Simulation summary

rhombohedral Bi3InS6 in R3m, T/K = 300 by r2SCAN+rVV10 => 50% quantile of the κ_L-weighted phonon frequency distribution 33 1/cm, 90% quantile of the κ_L-weighted phonon frequency distribution 144 1/cm
SrMg2P2 in P-3m1, at 300 K by r2SCAN => 50% quantile of the κ_L-weighted phonon frequency distribution 67 1/cm, 90% quantile of the κ_L-weighted phonon frequency distribution 193 1/cm